[EAM (force field)] Ti2Ag (I4/mmm, tetragonal), uniaxial [100] strain of -2%: lowest optical phonon at the zone centre (negative if imaginary) = 107.7 cm⁻¹
[r2SCAN+D3(BJ)] S (P3221), +1.2% shear strain between [1-100] and [11-20]: lowest optical phonon at the zone centre (negative if imaginary) = 21.83 cm⁻¹
[PBEsol] Au3Ag2 (C2/m, monoclinic), biaxial ε_∥ = +1.2%, (001) plane: lowest optical phonon at the zone centre (negative if imaginary) = 68.12 cm⁻¹
[PET-OMat-S (machine-learned potential)] Cu2ZnPbSe4 (I-4, tetragonal), under 4 GPa: lowest optical phonon at the zone centre (negative if imaginary) = 52.04 cm⁻¹
[PBEsol] Sn2Si3C3 (Pm): lowest optical phonon at the zone centre (negative if imaginary) = 76.29 cm⁻¹
[r2SCAN] ordered Cd1.5Hg0.5MnTe3 (P3m1, trigonal), cell parameters taken from Cd3HgZn2Te6: lowest optical phonon at the zone centre (negative if imaginary) = 15.63 cm⁻¹
[LDA] L12 Cu3Ag: lowest optical phonon at the zone centre (negative if imaginary) = 145.1 cm⁻¹
[r2SCAN] GaAl2BN4 (I-42m, tetragonal): lowest optical phonon at the zone centre (negative if imaginary) = 272.5 cm⁻¹, mean lattice thermal conductivity at 300 K = 77.95 W/(m K), lattice thermal conductivity across the c axis at 300 K = 82.57 W/(m K), lattice thermal conductivity along the c axis at 300 K = 68.70 W/(m K), mean lattice thermal conductivity at 300 K with a single isotope of each element = 81.68 W/(m K)
[HSE06] Cr4N (Cmmm, orthorhombic): lowest optical phonon at the zone centre (negative if imaginary) = -192.1 cm⁻¹
[PBEsol] Sn3Si5GeC3 (Cm, monoclinic), biaxial ε_∥ = +3%, (001) plane: lowest optical phonon at the zone centre (negative if imaginary) = 94.74 cm⁻¹
[rVV10] ordered In0.375Ga0.625Se0.625S0.375 (P3m1, trigonal), biaxial ε_∥ = +0.75%, (0001) plane: lowest optical phonon at the zone centre (negative if imaginary) = 13.42 cm⁻¹
[LDA] Lu3YO (Pm-3m, cubic), under 0.5 GPa: lowest optical phonon at the zone centre (negative if imaginary) = 110.2 cm⁻¹